Calculated properties

the reaction Hf(NH2)(Cp)* → Hf(Cp)* + NH2* on Hf/N-terminated HfN(100); harmonic transition-state theory on r2SCAN+rVV10//rev-vdW-DF2 (remark: the same calculation in rev-vdW-DF2 missed its lab check on barriers); log10 of the forward rate constant in s⁻¹ at 200 °C -3.3; log10 of the forward rate constant in s⁻¹ at 300 °C -0.5; log10 of the forward rate constant in s⁻¹ at 400 °C 1.5; log10 of the reverse rate coefficient in s⁻¹ per surface site at 300 °C, for unit coverages of the reacting species 9.5